Computed values

Calculations on tetragonal As₄HgIn₂Sn(312) surface (space group I4̄2m) with r²SCAN+rVV10 yield a γ_surf of 0.7 J m⁻².
Calculations on K4MnCl6 (space group R-3c) with r²SCAN+U+rVV10 yield a modulus of elasticity in shear of 13 GPa and a Young's modulus of 32 GPa.